Calculated properties

We ran RPBE//rev-vdW-DF2 on MoBr₄/β-Mo₂N(001) (mixed Mo/N termination) (remark: the same calculation in rev-vdW-DF2 missed its lab check) and found that its adsorption energy (negative if bound) is -3.95 eV and its formation energy (against Mo(s), HBr(g) and H2(g)) is -4.99 eV.
We ran r²SCAN on cleavage along a (111) plane doped with Ru at Cu sites in Cu (Fm3̄m, no. 225) (Ru coverage 4.52 atoms nm⁻² or 1 per 4 primitive 1×1 cells, no net cell charge, cleavage through a 2.06 Å interlayer gap) (remark: this method missed its lab check) and found that its change in the relaxed work of separation per Ru atom (its segregation energy from the crystal to the new surface, negative if it embrittles) is 0.34 eV and its relative change in the relaxed work of separation (from the pure crystal's) is 7.9 %.
When an O vacancy with 2 N in place of 2 O beside it near the interface of amorphous Al2O3 on amorphous InGaZnO4 (1.2 Å into the amorphous Al2O3 from interface 1) is calculated with HSE06 (remark: one site in one model; the defect moves or rebonds away from this site), the net spin moment (charge state +3) is 1 μB and the largest Hirshfeld spin of one atom, on N (charge state +3) is 0.68 μB.
When the dissociation step *SiHOH → *OH + *SiH on the (321) facet of Mo is calculated with harmonic transition-state theory on RPBE//rev-vdW-DF2 (remark: further bonds break past the saddle), the log10 of the forward rate constant in s⁻¹ (200 °C) is 9.1, the log10 of the forward rate constant in s⁻¹ (300 °C) is 9.6, the log10 of the forward rate constant in s⁻¹ (400 °C) is 10.0 and the log10 of the backward rate constant in s⁻¹ (300 °C, per site at unit coverages) is 4.0.
We ran transition-state theory with Eckart tunneling on PW6B95-D3(BJ)//ωB97X-D3(BJ) on the gas-phase abstraction Ru(cymene)(chd) + H → Ru(cyclo[C(CH(CH2)(CH3))CHCHC(CH3)CHCH])(chd) + H2 (chd: 1,3-cyclohexadiene, cymene: p-cymene) (remark: not checked against measurements) and found that its log10 of the rate constant in cm³ molecule⁻¹ s⁻¹ (100 °C, high-pressure limit) is -15.1, its log10 of the rate constant in cm³ molecule⁻¹ s⁻¹ (200 °C, high-pressure limit) is -14.2, its log10 of the rate constant in cm³ molecule⁻¹ s⁻¹ (300 °C, high-pressure limit) is -13.6 and its log10 of the rate constant in cm³ molecule⁻¹ s⁻¹ (400 °C, high-pressure limit) is -13.2.
When Bi replacing Hf at the I_2 fault, (0001) plane, in Hf (P6₃/mmc, no. 194) is calculated with PBEsol on r2SCAN geometries (remark: not checked against measurements), the segregation energy (on the site nearest the fault plane, negative if bound) is -0.587 eV.
When In-site-doped InAs (F-43m) with 2.8×10²⁰ Sn atoms per cm³ (1.56% of that sublattice) (without spin-orbit coupling, r2SCAN+rVV10 cell size and shape kept as before doping, periodically spaced neutral dopants) is calculated with r²SCAN (remark: the same calculation in HSE06 missed its lab check), the rise of the absorption edge (undoped host with as many electrons in rigid bands) is 1.291 eV, the optical effective mass (undoped host with as many electrons in rigid bands) is 0.233 m_e and the unscreened plasma energy (undoped host with as many electrons in rigid bands) is 1.28 eV.
We ran r2SCAN+rVV10//rev-vdW-DF2 on AlH2(iPr-amd) adsorbed on Al/Co-terminated CoAl(110) (iPr-amd: N,N'-diisopropylacetamidinate) (remark: the same calculation in rev-vdW-DF2 missed its lab check on binding energies; the slab's lower magnetic state isn't used) and found that its harmonic free energy of adsorption at 10 Pa (200 °C) is -3.03 eV, its harmonic free energy of adsorption at 10 Pa (300 °C) is -2.74 eV and its harmonic free energy of adsorption at 10 Pa (400 °C) is -2.45 eV.
We ran ωB97M-V//r2SCAN+rVV10 on the reaction pyridine → C5H4N* + H* (by C-H scission) on amorphous WO₃ slab with a surface OH density of 4.1 per nm², modeling the native oxide on tungsten (1.46 nm² periodic slab model) (remark: not checked against measurements; one patch of a glass that a learned potential made) and found that its reaction energy (from the separated reactants to the adsorbed products) is 0.37 eV.
When N on C's site next to N on C's site in C (Fd-3m) (in its lowest form at each charge) is calculated with HSE06, the change in formation energy at a hydrostatic volume change of -1.5% (charge +1, Fermi level at the valence band top) is 39 meV, the change in formation energy at a hydrostatic volume change of +1.5% (charge +1, Fermi level at the valence band top) is -39 meV, the change in formation energy at -2% biaxial strain in the (001) plane in the most favourable orientation (charge +1, Fermi level at the valence band top) is 219 meV, the change in formation energy at +2% biaxial strain in the (001) plane in the most favourable orientation (charge +1, Fermi level at the valence band top) is 147 meV, the change in formation energy at -1% strain under uniaxial stress along [110] in the most favourable orientation (charge +1, Fermi level at the valence band top) is -11 meV and the change in formation energy at +1% strain under uniaxial stress along [110] in the most favourable orientation (charge +1, Fermi level at the valence band top) is -47 meV.
When yttrium interstitial in methylated silica glass (SiCOH) with two methyls per three silicon atoms (charge state +1, E_F at midgap, averaged over the lowest-energy site of each cell) is calculated with DD-PBE0 on r2SCAN geometries (remark: not checked against measurements; the glass is a bond-switching model), the solution energy (against a free Y atom) is -4.98 eV.
When a C atom (bonded to O and 2 C, and to Ru of the surface) of intact adsorbed hexafluoroacetylacetone (enol) on (2×2)-O_hcp/Ru(0001) at θ_O = 0.25 (surface concentration Γ = 0.99 nm⁻²) is calculated with r2SCAN ΔSCF on r2SCAN+rVV10 geometries (remark: its lab check passed, but had no case like this), the core-level C 1s binding energy (from the Fermi level, calibrated to one measured line) is 285.39 eV.
When Cl on O's site next to interstitial H in alpha-Al2O3 (R-3c) (in its lowest form at each charge) is calculated with HSE06 (remark: not checked against measurements), the relaxation volume (charge 0) is 16.3 Å³, the slope of the formation energy with tensile biaxial strain in the (001) plane (charge 0) is -508 meV/%, the slope of the formation energy with tensile strain under uniaxial stress along [100] (charge 0, minimum over orientations) is -195 meV/% and the slope of the formation energy with tensile strain under uniaxial stress along [100] (charge 0, maximum over orientations) is -159 meV/%.
When the polar dissociation of an isolated YCl₃(CO) molecule to YCl₃⁻ and CO⁺ by electron impact is calculated with r2SCAN-D4//ωB97X-D3(BJ) (remark: not checked against measurements), the thermochemical threshold energy at 0 K is 12.88 eV.
We ran HSE06 on Feᵢ in zinc-blende AlP and found that its distance from the Fe atom to its nearest neighbour, P (charge +2) is 2.38 Å, its distance from the Fe atom to its nearest neighbour, P (charge +1) is 2.35 Å and its distance from the Fe atom to its nearest neighbour, P (charge 0) is 2.37 Å.
We ran r2SCAN+rVV10 on the reaction Hf-O + HCl → Hf-Cl + H-O of one molecule with one Hf-O bond in a-HfSiO₄ (at one 1.99 Å bond picked for a low transition state, with the attacked Hf bonded to 5 O, and the leaving O to 1 Si and 1 Hf at an angle of 109° to the bond, at the transition state) (remark: a learned potential made the glass; the attacked bond doesn't fully break) and found that its Bader charge of the attacked Hf is 2.60 e, its Bader charge of the leaving O is -1.45 e, its Bader charge of the molecule's Cl is -0.57 e and its Bader charge of the transferred H is 0.52 e.
When an O atom (of a hydroxyl; neighbours In at 2.18 Å (which has 6 O), In at 2.21 Å (6 O); H at 0.980 Å; 0.98 Å from the defect) at interstitial H (charge -1; as a hydroxyl; nearest metals In at 2.3 Å, Zn at 2.4 Å, In at 2.6 Å, In at 2.7 Å and In at 3.4 Å) in non-crystalline In–Ga–Zn oxide with [In]:[Ga]:[Zn] = 4:1:1 is calculated with r²SCAN (remark: not checked against measurements; a learned potential made the glass; it may ionize in a larger cell; metals trap two of the electrons, and in HSE06 such forms are almost never as stable as charge +1; includes a lasting rearrangement of the glass; without the cell's charged background, about 0.2 eV higher per unit of positive charge; with the core hole its sign may differ), the initial-state O 1s binding-energy shift (relative to its element's mean in the defect-free film) is 0.69 eV and the initial-state O 1s binding-energy shift (relative to the same atom without the defect) is 0.26 eV.
When the gas-phase dissociative ionization e⁻ + GaMeI2 → GaMeI + I⁺ + 2 e⁻ is calculated with ωB97M-V//ωB97X-D3(BJ) (remark: not checked against measurements), the thermochemical threshold energy at 0 K is 13.32 eV.
We ran transition-state theory on r2SCAN+rVV10 on the reaction Ru(tmm)(CO)3 → Ru(tmm)(CO)2* + CO (Ru(tmm)(CO)3 = tricarbonyl(trimethylenemethane)ruthenium) at a full inhibitor layer of tris(dimethylamino)(methyl)silane (bound by SiMe(NMe2)3 + H* → SiC5H15N2* + C2H7N; 0.7 per nm²) on methylated amorphous SiO₂ with 2.8 Si-CH₃/nm² and 1.4 OH/nm² (model of SiOCH) (in-plane cell area 1.45 nm², pressure of the gas 10 Pa) (remark: not checked against measurements; one patch of a glass that a learned potential made; the slab may have a lower form; with estimated vibrations) and found that its Arrhenius activation energy of the reaction from the adsorbed state (250 °C) is 1.95 eV, its log10 of the prefactor of the reaction from the adsorbed state in s⁻¹ (250 °C) is 13.1, its log10 of the rate constant of the reaction from the adsorbed state in s⁻¹ (250 °C) is -5.7, its log10 of the reverse rate constant in s⁻¹ (250 °C) is 10.6, its Arrhenius activation energy of desorption of the gaseous product (250 °C) is 0.19 eV and its log10 of the prefactor of desorption of the gaseous product in s⁻¹ (250 °C) is 14.0.
We ran LDA on Hf₀.₅Zr₀.₅O₂ (polar orthorhombic Pca2₁) doped with Sc on 6.25% of the cation sublattice and charge-balanced by vacancies on 1.56% of O sites ((111)-oriented film, ε = -3% (biaxial), one Hf₁₅Zr₁₅Sc₂O₆₃ special quasirandom structure, monodomain, x1 along the long cell axis, x3 along P referenced to fluorite) (remark: not checked against measurements) and found that its elastic constant C44 is 85 GPa, its elastic constant C55 is 95 GPa and its elastic constant C66 is 131 GPa.
When the reaction Ru(EtCp)(dmpd) → Ru(EtCp)* + dmpd* (Ru(EtCp)(dmpd) = (2,4-dimethylpentadienyl)(ethylcyclopentadienyl)ruthenium) at a full inhibitor layer of butylphosphonic acid (bound by BuPO3H2 → PC4H10O3* + ½ H2; 5.6 per nm²), less one molecule per cell, on bare TiN(100) (1.78 nm² cell, gas at 10 Pa) is calculated with transition-state theory on optB88-vdW//r2SCAN+rVV10 (remark: not checked against measurements; a surface atom is drawn up, over an unknown barrier; from a constrained structure, not a true saddle; its electronic state is in doubt; the final products' energy is unknown; with estimated vibrations), the log10 of the net rate per site in s⁻¹, ignoring competing reactions (150 °C) is -85.7, the log10 of the net rate per site in s⁻¹, ignoring competing reactions (250 °C) is -69.6 and the log10 of the net rate per site in s⁻¹, ignoring competing reactions (350 °C) is -58.7.
We ran detailed balance with unit sticking on RPBE//rev-vdW-DF2 on H₂O* on TiSi₂(131) (C54 phase, Si/Ti termination, cell with a < b < c) (remark: the same calculation in rev-vdW-DF2 missed its lab check on binding energies) and found that its log10 of the desorption rate constant in s⁻¹ (200 °C) is 8.0, its log10 of the desorption rate constant in s⁻¹ (300 °C) is 9.2 and its log10 of the desorption rate constant in s⁻¹ (400 °C) is 10.0.
When Al(CH₃)Br₂/Al₃Ti(110) (Al-terminated) is calculated with RPBE//rev-vdW-DF2 (remark: the same calculation in rev-vdW-DF2 missed its lab check on binding energies), the harmonic free energy of adsorption at 10 Pa (200 °C) is 0.33 eV, the harmonic free energy of adsorption at 10 Pa (300 °C) is 0.59 eV and the harmonic free energy of adsorption at 10 Pa (400 °C) is 0.85 eV.
When SnO₂:F (P42/mnm, 1.04% of O sites, [F] = 5.7×10²⁰ cm⁻³) (periodic neutral impurities, r2SCAN lattice of the undoped host, spin-orbit coupling neglected) is calculated with LAK on r2SCAN geometries (remark: not checked against measurements), the Fermi level above the conduction band edge (undoped host with as many electrons in jellium) is 0.862 eV.